compound; space group; case; functional; remark; surface energy γ [J/m^2]
TbMn6Ge6; P6/mmm, No. 191; (10-11) surface; DFT-r2SCAN; -; 1.4
Cr3Rh7; C2/m; (001) surface; DFT-r2SCAN; -; 2.5
BiInS3; P21/m, No. 11; (101) surface; r2SCAN+rVV10; -; 0.4
AgPS3; C2/m, No. 12; (021) surface; r2SCAN+rVV10; perhaps lowered by a distortion; 0.3
AgCuCdSnSe4; I-4, No. 82; (112) surface; r2SCAN+rVV10; -; 0.6
HgCdTe2; R3m, No. 160; (11-20) surface; r2SCAN+rVV10; -; 0.3
RbTl3O5; Pnma; (100) surface; DFT-r2SCAN; -; 0.7
Ni2GaS3; Cc, No. 9; (100) surface, non-spin-polarized; DFT-PBEsol; -; 0.5
Rb2HgAsBr6; Fm-3m, No. 225; (311) surface; DFT-r2SCAN; perhaps lowered by a distortion; 0.1
MgBeSn2P4; I-4; (103) surface; DFT-r2SCAN; may be polar; 0.9
HfTaC; Pnma, No. 62; (102) surface; DFT-r2SCAN; -; 2.8
SrZn2N2; P-3m1, No. 164; (10-11) surface; DFT-r2SCAN; -; 0.7
chalcopyrite CdGeAs2; -; (102) surface; r2SCAN+rVV10; -; 0.7
cubic double perovskite Pb2ScTaO6; -; (100) surface; DFT-r2SCAN; -; 1.1
Y2S; P4/nmm, No. 129; (111) surface; DFT-r2SCAN; -; 1.0
Nb3P; Pm-3n, No. 223; (210) surface; DFT-r2SCAN; -; 2.0
Nb2OsB2; P4/mnc, No. 128; (111) surface; DFT-r2SCAN; -; 3.1
Ti5VFe4; R-3m, No. 166; (10-17) surface; DFT-r2SCAN; -; 2.6
Sr3(BO3)As; P63/mmc, No. 194; (0001) surface; r2SCAN+rVV10; may be polar; 1.1
In7Te; Fm-3m; (111) surface; r2SCAN+rVV10; -; 0.4
fergusonite NdNbO4; -; (22-1) surface; DFT-r2SCAN; -; 1.1
Ta2NbB2; P4/mbm; (110) surface; DFT-r2SCAN; -; 3.5
La2Be2O5; C2/c, No. 15; (112) surface; DFT-r2SCAN; -; 1.0
inverse spinel NiFe2O4; Imma, No. 74; (013) surface; r2SCAN+U; may be polar; 1.7
Ti3Ta2B6; Cmmm; (101) surface; DFT-r2SCAN; -; 3.3
gamma-MoC; P-6m2, No. 187; (10-11) surface; DFT-r2SCAN; -; 3.5
Mg4Se3S; P-43m, No. 215; (331) surface; r2SCAN+rVV10; -; 0.8
Cu2ZnIn2S5; Cm, No. 8; (20-1) surface; DFT-r2SCAN; -; 0.6
Cs2Ti2O5; C2/m, No. 12; (111) surface; DFT-r2SCAN; -; 0.4
Cs4PaO5; I4, No. 79; (001) surface; DFT-r2SCAN; -; 0.3
Zr10NiSnSb4; I422, No. 97; (301) surface, non-spin-polarized; DFT-r2SCAN; -; 1.6
Ti5VC6; C2/m, No. 12; (131) surface; DFT-r2SCAN; -; 1.6